Task: estimate the r2SCAN meta-GGA result for rhombohedral thallium copper selenide TlCu3Se3 (R-3).
Answer: crystal density 6.65 g/cm3, E_hull (compound itself excluded from the hull) 29 meV atom⁻¹, cohesion energy 3.31 eV/atom and DOS(EF) 0.78 per eV per atom

Task: estimate the r2SCAN meta-GGA result for tetragonal magnesium mercury cadmium selenide MgHg2CdSe4 (I-42m).
Answer: crystal density 6.22 g/cm3, E_hull (compound itself excluded from the hull) 14 meV atom⁻¹ and cohesion energy 2.40 eV/atom